Simulation summary

## m-hafnia, C-N pair (CO–NO), charge 0, spin 1/2, on the O site with 4 Hf at a mean 2.20 Å and the O site with 3 Hf at a mean 2.08 Å, about C1 symmetry, nucleus: Hf with 6 O at 2.02 to 2.36 Å and 1 C at 2.31 Å, 2.31 Å from the atom with the most spin
HSE06 hybrid DFT results
remark: this charge is never the stable one
Voronoi spin population of the atom: 0.034 electrons
integrated d spin density inside the atomic PAW sphere: 0.026 electrons

## silicon-I, In-In pair (InSi–InSi), charge -1, spin 1/2, about D3d symmetry, nucleus: Si with 4 Si at 2.33 to 2.36 Å, 3.92 Å from the atom with the most spin, mean of 12 alike
DD-PBE0 on HSE06 geometries results
Voronoi spin population of the atom: 0.001 electrons